Computed values

Task: estimate the TASK on r²SCAN geometries result for tantalum-doped Zn2SnO4 (P4122) with Ta substituting on 6.25% of Sn sites (7.7×10²⁰ cm⁻³) (neutral dopants in a periodic supercell, undoped r2SCAN lattice parameters, without SOC) (remark: not checked against measurements).
Answer: impurity scattering potential for electrons (rms matrix element times cell volume) at q = 0.63 Å⁻¹ and 1.11 eV from the conduction band edge 36 eV Å³

Task: estimate the HSE06 on r²SCAN geometries result for InSb (space group F-43m) doped with 4.5×10²⁰ cm⁻³ Si occupying 3.12% of the In sublattice (neutral dopants in a periodic supercell, lattice constants fixed at the undoped r2SCAN+rVV10 values, without SOC) (remark: not checked against measurements).
Answer: impurity scattering potential for electrons (rms matrix element times cell volume) at q = 0.83 Å⁻¹ and 0.74 eV from the conduction band edge 260 eV Å³

Q: What does HSE06 on r²SCAN geometries give for Cl:CdSe in the wurtzite (P6₃mc) structure at [Cl] = 4.9×10²⁰ cm⁻³, i.e. 2.78% of the Se sites (neutral dopants in a periodic supercell, lattice constants fixed at the undoped r2SCAN+rVV10 values, without SOC) (remark: not checked against measurements)?
A: The impurity scattering potential for electrons (rms matrix element times cell volume) at q = 0.45 Å⁻¹ and 0.98 eV from the conduction band edge is 53 eV Å³.

Q: What does r2SCAN give for GaP (space group F-43m) doped with 3.9×10²⁰ cm⁻³ O occupying 1.56% of the P sublattice (neutral dopants in a periodic supercell, undoped r2SCAN lattice parameters, without SOC) (remark: not checked against measurements)?
A: The impurity scattering potential for electrons (rms matrix element times cell volume) at q = 1.15 Å⁻¹ and 0.03 eV from the conduction band edge is 37 eV Å³.

Q: What does r2SCAN give for InGaZnO4 (R3m) with Ce on 11.1% of the Zn sites (1.4×10²¹ cm⁻³) (crystal with Ga and Zn in separate layers, periodic array of neutral dopants, at the undoped r2SCAN lattice, no spin-orbit coupling) (remark: not checked against measurements)?
A: The impurity scattering potential for electrons (rms matrix element times cell volume) at q = 0.73 Å⁻¹ and 1.51 eV from the conduction band edge is 6 eV Å³.

Q: What does LAK on r²SCAN geometries give for Zn2SnO4 (P4122) with H on 1.56% of the O sites (7.7×10²⁰ cm⁻³) (periodic array of neutral dopants, site beside 3 Zn and 1 Sn, at the undoped r2SCAN lattice, site symmetry 1, no spin-orbit coupling) (remark: not checked against measurements)?
A: The impurity scattering potential for electrons (rms matrix element times cell volume) at q = 0.63 Å⁻¹ and 1.11 eV from the conduction band edge is 130 eV Å³.

Task: estimate the r²SCAN on r²SCAN+rVV10 geometries result for 2H-WSe2 (P63/mmc) doped on the Se site to Te/(Te + Se) = 6.25% (2.0×10²¹ cm⁻³) (periodically doped bulk layered solid, neutral dopants, cell held at the pristine r2SCAN+rVV10 size and shape, no spin-orbit interaction) (remark: not checked against measurements).
Answer: impurity scattering potential for electrons (rms matrix element times cell volume) at q = 1.10 Å⁻¹ and 0.03 eV from the conduction band edge 12 eV Å³

Task: estimate the LAK on r²SCAN+rVV10 geometries result for Si-doped γ-InSe (space group R3m), 3.12% Si on the In sublattice, 5.3×10²⁰ cm⁻³ (3D bulk layered phase, charge-neutral ordered dopants, site bonded to 3 Se and 1 In, upper half of its layer along z, undoped r2SCAN+rVV10 cell, 3m dopant site, no spin-orbit) (remark: not checked against measurements; another form is close in energy, and other methods may prefer it).
Answer: impurity scattering potential for electrons (rms matrix element times cell volume) at q = 0.94 Å⁻¹ and 0.76 eV from the conduction band edge 39 eV Å³

Q: What does r2SCAN give for InAs (space group F-43m) doped with 5.6×10²⁰ cm⁻³ Hf occupying 3.12% of the In sublattice (neutral dopants in a periodic supercell, lattice constants fixed at the undoped r2SCAN+rVV10 values, without SOC) (remark: not checked against measurements; dopant states pin the Fermi level, so the carrier count is an estimate)?
A: The impurity scattering potential for electrons (rms matrix element times cell volume) at q = 0.90 Å⁻¹ and 1.27 eV from the conduction band edge is 130 eV Å³.

Task: estimate the LAK on r²SCAN+rVV10 geometries result for rhenium-doped 2H-MoTe2 (P63/mmc) at a doping level of 4.1×10²⁰ atoms/cm³ (3.12% Mo-site substitution) (layered bulk, q = 0 dopants in a periodic supercell, cell fixed at the host r2SCAN+rVV10 lattice, dopant site mm2, spin-orbit coupling not included) (remark: not checked against measurements; another form is close in energy, and other methods may prefer it).
Answer: impurity scattering potential for electrons (rms matrix element times cell volume) at q = 0.89 Å⁻¹ and 0.05 eV from the conduction band edge 46 eV Å³

Q: What does LAK on r²SCAN geometries give for Zn2SnO4 (P4122) with F replacing 3.12% of the O atoms, i.e. 1.5×10²¹ F atoms per cm³ (neutral periodic dopants (3 Zn, 1 Sn neighbours), undoped r2SCAN lattice, 1 site symmetry, no spin-orbit) (remark: not checked against measurements; another form is close in energy, and other methods may prefer it)?
A: The impurity scattering potential for electrons (rms matrix element times cell volume) at q = 0.81 Å⁻¹ and 1.69 eV from the conduction band edge is 15 eV Å³.

Task: estimate the TASK on r²SCAN geometries result for Zn2SnO4 (P4122) with Cl replacing 3.12% of the O atoms, i.e. 1.5×10²¹ Cl atoms per cm³ (neutral periodic dopants (3 Zn, 1 Sn neighbours), undoped r2SCAN lattice, 1 site symmetry, no spin-orbit) (remark: not checked against measurements).
Answer: impurity scattering potential for electrons (rms matrix element times cell volume) at q = 0.81 Å⁻¹ and 1.69 eV from the conduction band edge 9 eV Å³